Calculated properties

HSE gives Ir2CuGa (Fm-3m) a formation energy of -0.22 eV per atom. LDA gives ScTaN₂O (Fmm2) a mean electron effective mass of 0.58 electron masses.